Compound & Space group & Case & measured & Theory & Remark & Result \\
\hline
orthorhombic Sr2Ag2TeSBr2 & Imma, #74 & - & - & PBEsol & - & electron effective mass m* 0.21 m_e \\
intermetallic Ru2CoCuAl4 & - & (110) slab, ~8 Å thick & - & PBEsol & - & magnetization M 0.0 μB per atom \\
tetragonal intermetallic HfVGa & P4/nmm, #129 & - & - & HISS & - & density of states N(E) averaged over approximately EF ± 0.2 eV 0.562 states/eV per atom \\
orthorhombic barium silicide & - & point defect Se_Si (site 3 of 3), site fraction 1/16 & undoped BaSi2 (Pnma): band gap = 1.3 eV & RS-DDH & - & calculated maximum gap around the Fermi energy 0.878 eV; calculated energy separation between the highest filled and lowest empty states 0.878 eV \\
tetragonal intermetallic Pt2NiZn(1 0 0) surface & I4/mmm, #139 & 9.7 Å thin film & - & AM05 & - & magnetization M 0.2 μB per atom \\
AuGaS2 & R-3m & (11-20) surface, 5.4 Å film & - & r²SCAN+D3(BJ) & doubtful: the cell's symmetry or starting geometry may have kept it from a lower structure & electron affinity 4.4 eV \\
A15 niobium stannide & - & point defect Ge_Nb, site fraction 1/24 & - & rMS-RPBEl & - & density of states N(E) averaged over approximately EF ± 0.4 eV 0.922 states/eV per atom \\
Ba2SrAu2Zn2As4 & C2/m & - & - & PBEsol & - & formation energy from the elements -0.8 eV atom⁻¹ \\